Calculated properties

With r²SCAN, we obtain for the (001) surface of CuNbO3 [P21/c] (ending in half a plane of Cu2O2 over 2 O, Nb, Nb, 2 O and Cu2O2, from the bulk band edges) an electron affinity χ of 4.55 eV.